With PET-OMat-S (machine-learned potential), we obtain for GaMoO<sub>4</sub> (I4<sub>1</sub>md, No. 109) an elastic stiffness constant C<sub>44</sub> of 94.72 GPa, an isotropic Poisson ratio (VRH) of 0.300, an aggregate compressional wave velocity V<sub>P</sub> of 7.425 km s⁻¹, a polycrystalline shear wave velocity of 3.966 km s⁻¹ and a Debye temperature from elastic wave velocities of 593.4 K.

With r²SCAN, we obtain for the (110) surface of Cs2NaTiBr6 (Fm-3m) (11.5 Å film) a magnetic moment per atom of 0.10 Bohr magnetons per atom.